DFT results

Formula & Space group & Case & Method & Remark & Result \\
\hline
rock salt AlN with Zn on 25% of the cation sites and Sn on 25% of the cation sites & - & stress-free, one quasi-random Al24Zn12Sn12N48 cell & r2SCAN+rVV10 & - & effective coordination of N atoms 5.6; mean N bond length 2.111 Å \\
amorphous In-Zn oxide (In:Zn = 1:1) & - & O atom (bonded to 1 In and 2 Zn; 3.67 Å from the defect) at an O vacancy with one H 2.2 Å away (charge -1; as H on metal; the missing O was bonded to 2 In and 1 Zn; the metals nearest to the vacant site are Zn at 1.7 Å, In at 1.7 Å, In at 1.9 Å, Zn at 3.1 Å and Zn at 3.5 Å) & LAK on r2SCAN geometries & such values missed their lab check; a learned potential made the glass; it may ionize in a larger cell; metals trap two of the electrons, and in HSE06 such forms are almost never as stable as charge +1 & nuclear quadrupole coupling constant C_Q of ¹⁷O 3.46 MHz \\
boron nitride & F-43m, no. 216 & boron-on-nitrogen antisite defect (B_{N}), charge 0, spin 1, about Cs symmetry, nucleus: B with 3 N at 1.55 to 1.58 Å and 1 B at 1.59 Å, 1.59 Å from the atom with the most spin & HSE06 & the ground state is unsure; in a test radical the isotropic part was over 25% off the all-electron value & a_iso(¹¹B) -6.05 MHz; b(¹¹B) (A∥ = a + 2b) 2.35 MHz \\
diamond cubic silicon & - & indium–tellurium complex (In_{Si}–Te_{Si}), charge 0, spin 1/2, about C3v symmetry, nucleus: Si with 3 Si at 2.33 to 2.34 Å and 1 Te at 2.61 Å, with the most spin, mean of 3 alike & r2SCAN on HSE06 geometries & the cell is far too small for this state & spin density integrated over the atom's Voronoi cell 0.085 electrons \\
adsorbate-free Al(111) & - & O atom (bonded to N, and to Al of the surface) of intact adsorbed NO, at a coverage of 0.91/nm² & PBEsol ΔSCF on r2SCAN+rVV10 geometries & not checked against measurements; at best metastable, as a reacted form is lower & work-function-corrected O 1s binding energy shift vs. O with 2 bonded H neighbours in H2O vapour (Φ of the adsorbate-free surface added) -5.24 eV \\
hydroxylated α-cristobalite SiO2(101) (single silanols, 4.9 OH/nm²) & - & band of the Si-O stretch of OH bonded to Si (the lower in wavenumber of 2 such; 3 modes per cell) at the reacting site after the step Ge-O-H* + HfCl4 → Ge-O-HfCl3* + HCl (earlier: GeCl4 binds at O-H and loses Cl as HCl, then H2O replaces the grafted group's Cl with OH, releasing HCl (three times)), 1.6 nm² surface cell & r2SCAN+rVV10 & the product may have lower forms & mean bond length ⟨r⟩ of the stretching bonds 1.626 Å; Cartesian interatomic force constant along the bond 26.3 eV/Å²; band composition (share of the assigned motion) 71 % \\
Sn at the Σ5 (001) twist grain boundary in bcc Mo & - & substituting for Mo, 1.01 solute atoms per nm² & PBEsol + Landauer transport & the same calculation in r2SCAN missed its lab check on pure metals' clean boundaries; may not be converged & ΔRA relative to the clean boundary 0.010 fΩ m²; area-normalized resistance 1.08 fΩ m²; average probability of electron reflection 57.9 %; Landauer conductance per unit cross-sectional area 0.5363 ×10¹⁵ S/m² \\
monoclinic hafnia & - & calcium–vacancy complex (Ca_{Hf}–V_{O}), charge state 0, at the O site coordinated by 3 Hf at 2.04–2.14 Å & r²SCAN & - & Q_O (Bader, single atom at r = 5.1 Å from the defect centre) -1.33 e \\
amorphous In-Ga-Zn oxide (In:Ga:Zn = 2:3:1) & - & O atom (neighbours Ga at 1.87 Å (which has 4 O), Ga at 1.88 Å (4 O), Ga at 1.92 Å (4 O); 2.9 Å from the defect) at an O vacancy (charge 0; the missing O was bonded to 1 In and 2 Ga; nearest metals Ga at 1.6 Å, In at 1.7 Å, Ga at 2.8 Å, Ga at 3.2 Å and Ga at 3.6 Å), 1 eV broadening, energy scale calibrated to ZnO's measured peak & r2SCAN with a full core hole & not checked against measurements; a learned potential made the glass; includes a lasting rearrangement of the glass & σ_peak (O K-edge absorption, 1st of 2 peaks) 1.52 Mb; O K-edge XAS peak cross-section (peak 2 of 2) 1.05 Mb \\
Sr-doped polar orthorhombic (Pca2_1) ZrO2 with Sr on 3.12% of cation sites, compensating vacancies on 1.56% and uncompensated vacancies on 3.12% of the O sites & - & stress-free cell, one SQS of composition Zr31SrO61, uniform +P to -P reversal, polar ↔ spacer layers & HSE06 on r2SCAN+rVV10 geometries & not checked against measurements & polarization switching barrier 38.9 meV per formula unit \\
Ta(CH3)3Cl2 + GeH2 → Ta(GeH2CH3)(CH3)2Cl2 (insertion, gas phase) & - & - & PW6B95-D3(BJ)//ωB97X-D3(BJ) & the same calculation in ωB97M-V missed its lab check on transition metals' reaction enthalpies & enthalpy change from reactants to products at 298 K -167.3 kJ mol⁻¹ \\
GaN (wurtzite), Zn content 37.5% and W content 12.5% of cation sites & - & no applied stress, one SQS realization with cell contents Ga24Zn18W6N48 & HSE06 & this method missed its lab check & calculated band-gap energy (counting any defect levels) 0.94 eV \\
polar o-phase of ZrO2 (Pca2₁) & - & +2% biaxial strain relative to the polar phase's (101) plane, lowest-energy orientation for this phase & LDA & not checked against measurements & short lattice constant of the pseudocubic cell 5.041 Å; intermediate pseudocubic lattice parameter 5.117 Å; max(apc, bpc, cpc) 5.219 Å \\
interstitial hydrogen near the interfaces of SiO2 with the two polar faces of Al0.25Ga0.75N & - & a-SiO2, 1.5 Å from interface 1 on metal-polar Al0.25Ga0.75N(0001), 1 N neighbours for q = +1, 1 Al neighbours for q = -1 & TASK & one site in one model; the H stays a proton, with its electrons on the stack's own atoms; its depth differs with its charge; the same calculation in HSE06 missed its lab check & effective correlation energy U_eff at charge state 0 -2.19 eV \\
CdS:I (wurtzite, P6₃mc) with I replacing 2.78% of the S atoms (5.5×10²⁰ cm⁻³) & - & neutral dopants in a periodic supercell, lattice constants fixed at the undoped r2SCAN+rVV10 values, without SOC & LAK on r2SCAN geometries & the same calculation in HSE06 missed its lab check & Fermi level with the valence band maximum set to zero 2.895 eV; absorption-edge blueshift 1.032 eV; electron effective mass from the plasma frequency 0.384 m_0; bare plasma energy 1.41 eV \\
C-type scandia & - & zirconium–zirconium complex (Zr_{Sc}–Zr_{Sc}), charge state -2, at the Sc site coordinated by 6 O at 2.08–2.16 Å & r²SCAN & such values missed their lab check, which had only other elements & Sc 2p XPS binding energy shift from the pristine host (initial-state approximation, one atom 4.4 Å away from the defect center) -0.60 eV; Sc 2p XPS binding energy shift from the pristine host (initial-state approximation, one atom 4.5 Å away from the defect center) -0.63 eV \\
4H-silicon carbide & - & gold in an interstitial position (Au_{i}), 4H polytype, charge 0, spin 1/2, about C1 symmetry, nucleus: Si with 2 C at 1.79 to 1.83 Å, 1 Au at 2.15 Å and 2 Si at 2.45 to 2.49 Å, with the most spin & HSE06 & this charge is never the stable one & spin density integrated over the atom's Voronoi cell 0.364 electrons; atomic s spin population ρs (PAW sphere) 0.048 electrons; l = 1 component of the spin population in the atom's PAW sphere 0.144 electrons; d-projected spin magnetization within the atom's PAW sphere 0.015 electrons \\
B diffusion along the coincidence interface of Rh(111) with Ta-terminated WC-type TaN(0001) & - & 16:13 lattice match, 13.9° rotation, strains of 1.5% and 1.5% in TaN & RPBE & the same calculation in r2SCAN missed its lab check; an idealized interface & activation energy Q for diffusion parallel to [-101], incl. any defect formation 1.76 eV; activation energy Q for diffusion parallel to [1-21], incl. any defect formation 1.76 eV; activation energy in the easiest direction minus the bulk value -0.29 eV; Ea,gb(min) − Ea,bulk + ΔE_seg -0.57 eV \\
Si0.5Ge0.5(100)-(2×1), with one H on each dimer atom & - & etch step F2(g) → F (on a further Si) + F (on the site's own Si), with the surface's Ge-Si (the named bond) parted, and Ge-H formed (the first reaction of F2 near the Si-Ge back bond of (*Ge)2(*GeH)SiH), near the site: one Ge that starts bonded to Si at 2.39, Si at 2.40, Si at 2.44 and Ge at 2.45 Å, 1.22 nm² cell & RPBE//r2SCAN+rVV10 & not checked against measurements; one random arrangement of the alloy & energy change on forming the product from the separated reactants -5.16 eV \\
monoclinic (P21/c) ZrO2 with Si on 3.12% of the cation sites and Ce on 3.12% of the cation sites & - & stress-free, one quasi-random Zr30SiCeO64 cell & r2SCAN+rVV10 & not checked against measurements & average high-frequency dielectric constant ε∞ 4.86 \\
bare Pd(111) following oxygen adsorption, 7.6 × 10¹⁴ cm⁻² O added & - & reaction O(g) → O(surface), 0.79 nm² supercell & rev-vdW-DF2//r2SCAN+rVV10 & r2SCAN+rVV10 missed its lab check; a rebuilt layer, which a real surface needn't reach; its electronic state is in doubt; r2SCAN+rVV10's magnetism here may be an artefact & mean reaction energy between zero coverage and this coverage -4.15 eV \\
clean Cu(111) surface after addition of 6.1 I/nm² & - & recoil ejection of CuI from the surface, CuI incl. shared ligands, outward surface-normal recoil of 5.973 eV (one trajectory), 9 Cu-Cu and 2 I-Cu surface bonds, Cu 2.22 Å below the top atom, 0.66 nm² cell, 0 K & r2SCAN molecular dynamics & - & maximum restoring force on CuI 1.48 eV/Å; distance risen by the CuI when the restoring force peaks 1.75 Å; emission angle θ with respect to the surface normal as the CuI comes clear 57 degrees; translational kinetic energy of CuI parallel to the surface at the moment of escape 0.34 eV; internal kinetic energy of CuI at the moment of escape 0.02 eV; substrate kinetic energy as CuI escapes from the surface 0.62 eV \\
a free-standing (0001) film of 7 cation layers cut from wurtzite (P63mc) AlN & - & 2×2 cell, with 3 × (OH⁻ added on the positive face and H⁺ added on the negative face), doped with 1 Y for Al per 33 Å² cell, dopants in the outermost cation layer at the polarization's positive face & one-shot HSE06 on r2SCAN+rVV10 orbitals and geometries & not checked against measurements; includes a lasting rearrangement of the host; sensitive to the arrangement of H; the k-mesh can miss a band edge & IP of the P+ surface 5.90 eV; IP on the negative side of the polarization 4.16 eV; electron affinity E_vac − EC on the side with positive bound polarization charge 2.56 eV; χ (P⁻ surface) 0.82 eV; calculated band-gap energy (counting any surface states) 3.34 eV \\
wurtzite aluminum nitride & - & scandium–vacancy complex (Sc_{Al}–V_{N}), charge -1, spin 1, about Cs symmetry, nucleus: Al with 4 N at 1.86 to 1.93 Å, 3.05 Å from the atom with the most spin & DD-PBE0 on HSE06 geometries & the isotropic part lacks core polarization & a_iso(²⁷Al) -4.94 MHz; ²⁷Al dipolar hyperfine coupling b (A∥ = a_iso + 2b) 1.29 MHz \\
transition state for the gas-phase protolysis reaction SiH3N(CH3)2 + CH3CH(CH3)OH → SiH3OCH(CH3)2 + HN(CH3)2 & - & reaction path with spin multiplicity 1 & ωB97X-D3(BJ) & - & length of the breaking Si–N bond 1.86 Å; Mayer bond order for the Si-N bond being cleaved 0.79; length of the breaking H–O bond 1.24 Å; Mayer bond order for the H-O bond being cleaved 0.46; incipient Si–O bond distance 2.07 Å; MBO of the forming Si–O bond 0.49 \\
otherwise clean GaN(11-20) & - & reaction NH3(g) + C2H5* → NH2* + C2H6(g) (exchange with a surface group; the molecule's H atom bonds to the surface group's C atom, and the rest of the molecule stays on the surface) at a surface Ga atom, a neighbouring N bears H, 1.14 nm² cell & rev-vdW-DF2//r2SCAN+rVV10 & not checked against measurements; the barrier may be largely the molecule's release from another site; the path ends above the lowest product, and the step's own rise may be far lower & overall activation energy, largest rise from any state to a later one, with desorption included 1.97 eV \\
IrF6(ads) → IrF5(ads) + F(ads) on Ir(111) at a Zn precoverage of 15.5 nm⁻² & - & supercell area of 1.03 nm² & harmonic transition-state theory on RPBE//rev-vdW-DF2 & may be too fast, as any rise to the separated fragments isn't counted & log10 of the rate constant of the forward reaction in s⁻¹ at 200 °C 11.6; log10 of the rate constant of the forward reaction in s⁻¹ at 300 °C 11.9; log10 of the rate constant of the forward reaction in s⁻¹ at 400 °C 12.1; log10 of the reaction probability per gas-surface collision at 300 °C 0.0 \\
α-aluminum oxide & - & gallium–lanthanum complex (Ga_{Al}–La_{Al}), charge +2, spin 1, about C1 symmetry, nucleus: O with 3 Al at 1.87 to 1.99 Å, with the most spin & r2SCAN on HSE06 geometries & in a test radical the isotropic part was over 25% off the all-electron value & isotropic ¹⁷O HFCC -38.8 MHz; ¹⁷O dipolar hyperfine coupling T (A∥ = a_iso + 2T) -44.0 MHz \\
amorphous In2O3 (a-In2O3) & - & O atom (bonded to 4 In; 2.60 Å from the defect) at an O vacancy with one H 3.8 Å away (charge -1; as H on metal; the missing O was bonded to 3 In; the metals nearest to the vacant site are In at 1.8 Å, In at 1.9 Å, In at 2.2 Å, In at 3.5 Å and In at 3.5 Å) & r²SCAN & not checked against measurements; a learned potential made the glass; it may ionize in a larger cell; metals trap two of the electrons, and in HSE06 such forms are almost never as stable as charge +1; without the cell's charged background, about 0.2 eV higher per unit of positive charge; with the core hole its sign may differ & initial-state ΔBE(O 1s) vs. the O mean in the defect-free film 0.00 eV; initial-state contribution to the O 1s binding energy shift, referenced to the same atom with no defect present -0.05 eV \\
amorphous In-Ga oxide (In:Ga = 3:1) & - & O atom (bonded to 3 In; 3.63 Å from the defect) at an O vacancy holding two H (charge +2; as one H on metal and a hydroxyl; the missing O was bonded to 3 In and 1 Ga; nearest metals In at 2.1 Å, Ga at 2.2 Å, In at 2.2 Å, In at 2.5 Å and In at 3.4 Å) & HSE06 on r2SCAN geometries & such values missed their lab check; a learned potential made the glass & nuclear quadrupole coupling constant C_Q of ¹⁷O 4.82 MHz \\
ordered Hf0.5Zr0.5O2 & Pc, no. 7 & carbon–magnesium complex (C_{O}–Mg_{Hf}), polar orthorhombic phase, Hf and Zr in alternate (001) planes, charge +1, spin 1/2, on the O site with 2 Hf and 1 Zr at a mean 2.11 Å, about C1 symmetry, nucleus: Zr with 7 O at 2.10 to 2.30 Å, 2.98 Å from the atom with the most spin & PBEsol on HSE06 geometries & this charge is never the stable one & quadrupolar coupling constant of ⁹¹Zr 25.0 MHz; spin density integrated over the atom's Voronoi cell 0.015 electrons \\
non-crystalline SnO2 & - & one H2 molecule, at one cell's bottleneck, in a ring of 5 Sn and 5 O atoms, centred 1.66 Å from the nearest atom of the undisturbed glass, closest contact H to O 1.70 Å, at the transition state & r2SCAN+rVV10 & a learned potential made the glass; for the intact gas, which may also react with the glass & highest harmonic normal-mode frequency of the gas species with the glass network fixed 4100 cm-1; 2nd highest harmonic frequency of the guest (host atoms fixed) 920 cm-1; 3rd highest guest harmonic frequency in the frozen-host approximation 820 cm-1; 4th highest guest harmonic frequency in the frozen-host approximation 620 cm-1; 5th highest guest harmonic frequency in the frozen-host approximation 510 cm-1 \\